First-principles data

NbSbCl in R3m; DFT (LDA) (remark: doubtful); density of electronic states g(E) within roughly 0.2 eV on either side of the Fermi level: 0.495 states/eV per atom
TaZrPb2O6 in P4/mmm, (001) in-plane biaxial strain of -1.5%; DFT-r2SCAN; density of electronic states g(E) within roughly 0.2 eV on either side of the Fermi level: 0.434 states/eV per atom; strain energy: 8.161 meV atom⁻¹; average in-plane normal stress (+ tensile, − compressive): -6.107 GPa
Li2GeMoO6 in R-3, +4.5% shear strain between [11-20] and [1-100]; MS2; calculated energy band gap: 2.40 eV
CuAgCr2Ti2S8 in Imm2, +1% uniaxial strain along [100]; DFT-r2SCAN; average volume per atom: 18.4 Å3/atom
hexagonal gallium nitride, (0001) in-plane biaxial strain of +1%; DFT-r2SCAN; calculated lowest direct band-gap energy E_dir: 2.180 eV; vs measured: unstrained GaN (P63mc): band gap 3.4 eV (bulk)
KAuBr2 in P-3m1; DFT-PBE; density: 5.393 g/cm^3; mean nearest-neighbour distance: 3.045 Å; unit-cell edge length a: 4.420 Å; unit cell dimension c: 7.204 Å; Au-site bond length averaged over the 6 nearest neighbours: 2.956 Å
Ti7ZrN8 in C2/m, (001) in-plane biaxial strain of -0.5%; DFT-PBEsol; density of electronic states g(E) within roughly 0.4 eV on either side of the Fermi level: 0.395 states/eV per atom; strain energy: 0.908 meV atom⁻¹; average in-plane normal stress (+ tensile, − compressive): -2.799 GPa
Sr2H2ClBr in P4mm, under 8 GPa pressure; PET-OMAD-S (machine-learned potential); average volume per atom: 17.1 Å3/atom
AgNa3O in Pm-3m; DFT-PBEsol; heat of formation: -0.62 eV per atom
indium(I) iodide (InI), ultrathin sheet, in-plane uniaxial ε = +1%, ⊥ shortest lattice translation, other dimensions kept constant; DFT-PBE (remark: doubtful); direction-averaged hole mass mh (harmonic mean): 0.285 m₀
NbTaP2 in Pmm2; DFT-PBEsol (remark: doubtful); ⟨vF⟩: 3.309 10⁵ m/s
Pb2CGe in R3m; PET-OMAD-S (machine-learned potential); softest optical mode frequency at q = 0 (negative if unstable): 37.89 1/cm